Calculated properties

ωB97M-V//ωB97X-D3(BJ) predicts that the gas-phase formation of NiClI and HCl from NiCl2 and HI by protonolysis (remark: this method missed its lab check on activation energies; the saddle lies below the separated products) has an activation enthalpy at 298 K (from separated reactants, triplet path) of -18.8 kJ/mol. ωB97M-V//ωB97X-D3(BJ) gives the oxidative addition CoCl2(g) + CH3OH(g) → CoH(CH3O)Cl2(g) (remark: this method missed its lab check on activation energies) an activation enthalpy at 298 K (from separated reactants, doublet path) of 266.2 kJ/mol. PBE0-D3(BJ)//ωB97X-D3(BJ) predicts that the gas-phase protolysis GeCl2(NH2)2 + NH3 → GeCl(NH2)3 + HCl (remark: the same calculation in ωB97M-V missed its lab check on activation energies; the saddle lies below the separated products) has an activation enthalpy at 298 K (from separated reactants, singlet path) of 10.8 kJ/mol. r2SCAN-D4//ωB97X-D3(BJ) predicts that the gas-phase formation of BCl2OCH2CH3 and HCl from BCl3 and CH3CH2OH by protonolysis (remark: the same calculation in ωB97M-V missed its lab check on activation energies) has an activation enthalpy at 298 K (from separated reactants, singlet path) of 4.3 kJ/mol. r2SCAN-D4//ωB97X-D3(BJ) gives the gas-phase reaction HfCl4 + Si(OH)3(Si(OH)3) → Hf(Si(OH)3)Cl3 + SiCl(OH)3 (second reactant: a molecular model of an oxygen vacancy, which is an Si-Si bond; surface modeled: silica) (remark: not checked against measurements; the saddle lies below the separated products; another of the model's groups binds in the highest saddle, which may lie too low; a lower saddle may exist) an activation enthalpy at 298 K (from separated reactants, singlet path) of 58.5 kJ/mol. PW6B95-D3(BJ)//ωB97X-D3(BJ) predicts that the gas-phase protolysis WH2Cp2 + CH3SH → WH(CH3S)Cp2 + H2 (remark: the same calculation in ωB97M-V missed its lab check on activation energies) has an activation enthalpy at 298 K (from separated reactants, singlet path) of 191.9 kJ/mol. PW6B95-D3(BJ)//ωB97X-D3(BJ) gives the gas-phase protolysis MnCp2 + CH3CH2OH → Mn(CH3CH2O)Cp + CpH (remark: the same calculation in ωB97M-V missed its lab check on activation energies; the saddle lies below the separated products; a ground state's spin is unsure) an activation enthalpy at 298 K (from separated reactants, sextet path) of 31.3 kJ/mol. r2SCAN-D4//ωB97X-D3(BJ) gives the homogeneous gas-phase ligand metathesis Nb(CH3)3Cl2 + SiH3N(CH3)2 → Nb(N(CH3)2)(CH3)3Cl + SiH3Cl (remark: not checked against measurements) an activation enthalpy at 298 K (from separated reactants, singlet path) of 63.2 kJ/mol. r2SCAN-D4//ωB97X-D3(BJ) predicts that the gas-phase abstraction Ru(EtCp)(dmpd) + F → Ru(cyclo[C(CHCH3)CHCHCHCH])(dmpd) + HF (dmpd: 2,4-dimethylpentadienyl) (remark: the same calculation in ωB97M-V missed its lab check on activation energies) has an activation enthalpy at 298 K (from separated reactants, doublet path) of -172.9 kJ/mol. ωB97M-V//ωB97X-D3(BJ) gives the oxidative addition Pt(CH3)2(g) + H2S(g) → PtH(CH3)2(SH)(g) (remark: this method missed its lab check on activation energies) an activation enthalpy at 298 K (from separated reactants, singlet path) of -36.3 kJ/mol. PW6B95-D3(BJ)//ωB97X-D3(BJ) gives the gas-phase formation of Ti(CH3O)3Br and HBr from Ti(CH3O)2Br2 and CH3OH by protonolysis (remark: the same calculation in ωB97M-V missed its lab check on activation energies; the saddle lies below the separated products) an activation enthalpy at 298 K (from separated reactants, singlet path) of 6.8 kJ/mol. PBE0-D3(BJ)//ωB97X-D3(BJ) predicts that the gas-phase formation of Mo(OOH)F4 and HF from MoF5 and H2O2 by protonolysis (remark: the same calculation in ωB97M-V missed its lab check on activation energies) has an activation enthalpy at 298 K (from separated reactants, doublet path) of -8.6 kJ/mol.